Computed values

Within r2SCAN, Hf8O32ReZr7 in P1 is found to have a formation enthalpy of -3.59 eV atom⁻¹.
Cd4SeS3 in P-43m was studied in r2SCAN+rVV10, where its cell volume per atom equals 25.8 A^3/atom.
Within r2SCAN, CHfNb in Pmn21 is found to have a K_0 of 208 GPa.
Within r2SCAN, Nb2O12Y5 in P-1 is found to have a density of 5.36 g/cm3, a decomposition energy (negative if stable) of 12 meV per atom and a cohesive energy (E_coh) of 7.15 eV atom⁻¹.
Experiment gives BaSnO3 (Pm-3m) an electron mass of 0.4 m_e (film, 298 K, from thermopower versus carrier density, La-doped, thermopower modulation). Within r2SCAN, cubic BaSnO3 in Pm-3m is found to have a DOS effective mass of electrons m_de of 0.20 m0, a hole DOS mass of 6.43 m0, a smallest vertical gap to the next band up among states near the conduction band edge of 3.92 eV, an effective electron mass m_n* in the direction of lowest mass of 0.20 m0, an effective electron mass m_n* in the direction of largest mass of 0.20 m0 and an abs(E_c↑ − E_c↓) of 0.00 eV.
FeO6TaTi in P42nm was studied in HSE06, where its maximum atomic magnetic moment μ_max equals 4.06 μ_B, its magnetic polarization J equals 0.00 T and its lowest energy among non-FM spin configurations, referenced to FM equals -5 meV per magnetic atom.
BiCl6KMg in P-31c was studied in r2SCAN+rVV10, where its K_0 equals 20 GPa.
Within r2SCAN, half-Heusler TiCoSb in F-43m (remark: +1.11 eV on another face) is found to have an E_ads(H) − E_ads(S) (r2SCAN) of 1.55 eV.
Ba2Lu2O5 in Pbam was studied in r2SCAN, without spin-orbit coupling, over all directions, where its effective mass of electrons equals 0.93 m0.
Y27AsN26 in Fm-3m was studied in r2SCANh, where its calculated band gap equals 0.91 eV.
Within HSE06 with spin-orbit coupling where it matters, over all directions, La2Zr2O7 in Fd-3m is found to have an effective mass of electrons of 1.01 m0.
A (4-3-11) slab of Lu3Pd4 in R-3 was studied in r2SCAN+rVV10, where its vacuum work function equals 3.70 eV.
Within HSE06+D3, HgS2Zn in R3m is found to have a calculated band gap of 1.49 eV.
AuPd23Sb12Te12 in R3 was studied in r2SCAN, where its total magnetic moment per atom equals 0.00 Bohr magnetons per atom.
Hf5Rh3 in P63/mcm was studied in r2SCAN, where its total magnetic moment per atom equals 0.00 Bohr magnetons per atom.
Within r2SCAN, LaNi4O12Sb3 in P1 is found to have a maximum atomic magnetic moment μ_max of 1.61 μ_B, a magnetic polarization J of 0.00 T and a lowest energy among non-FM spin configurations, referenced to FM of -59 meV per magnetic atom.
The (0001) surface of CdRe2O8 in P-3m1 was studied in r2SCAN+rVV10, where its depth of the conduction band minimum below the vacuum level in semilocal DFT equals 4.77 eV and its ionisation potential from a semi-local functional equals 9.27 eV.
Within HSE06 with spin-orbit coupling where it matters, at 300 K, rock-salt PbSe is found to have a hole density-of-states effective mass (HSE06) of 0.16 m0.
Co2SiZn in Fm-3m was studied in r2SCAN, where its G-modulus equals 101 GPa and its E-modulus equals 262 GPa.
Al2GeSc in I4/mmm was studied in r2SCAN, where its mean formation energy of a set of vacancies equals 1.60 eV.
Within HSE06, Cd3SSe2 in Cmc21 is found to have a calculated E_g^dir of 1.79 eV and a calculated band gap including spin-orbit coupling of 1.69 eV.
PtRb2Te2 in Immm (light: sun, lifetime: 1, gap: HSE06, bands: semilocal) was studied in a photovoltaic cell's simulation (drift-diffusion, with HSE06's gap and AMSET on r2SCAN's bands), where its solar-to-electric conversion efficiency equals 5.1 %, its Voc (solar illumination) equals 0.81 V, its short-circuit photocurrent normalised to incident solar power equals 83 mA/W and its solar cell fill factor in sunlight equals 76 %.
A (013) slab of Pd2Ta in Immm was studied in r2SCAN, where its surface formation energy equals 2.25 J/m².
A V_Mg (q = 0) center in AgGaMg2S4 in I-42m was studied in r2SCAN, where its change in net magnetic moment per vacancy equals 2 μ_B.
In11Sr3 in Immm was studied in r2SCAN+rVV10, where its G-modulus equals 14 GPa and its E-modulus equals 38 GPa.
Cd7Hg8O16Sn in C2/m was studied in HSE06, where its formation enthalpy equals -0.72 eV atom⁻¹.
Within G0W0@HSE06, SeSi2 in Cmcm (start: HSE06) is found to have a lowest direct QP gap from one-shot GW starting from HSE06 of 1.04 eV and a G0W0 offset of the lowest direct gap above the band gap (HSE06 starting point) of 0.00 eV.
Within r2SCAN+rVV10, O5PbTi2 in Pmmn is found to have a density of 6.20 g/cm3 and a cohesive energy (E_coh) of 6.24 eV atom⁻¹.
Sr2Pd3P3 in Immm was studied in r2SCAN, where its calculated band gap equals 0.00 eV.
A (010) slab of Mn5Ti4V3 in Amm2 was studied in r2SCAN, where its vacuum work function equals 4.05 eV.
MnO4Pr in P21/c was studied in HSE06 (remark: 4f levels left out), where its calculated band gap equals 2.99 eV.
A Be_i center in wurtzite GaN was studied in r2SCAN, where its E_bind (single Be interstitial) equals -4.96 eV, its V(host + one Be atom) − V(host) equals 10.7 Å3 and its ΔM_tot of the cell on adding one Be atom equals 0.00 μ_B.